DFT results

crystal, space group, method, volume [Å³/atom]
SnSrHf2O6, P4/mmm, DFT (PBEsol), 14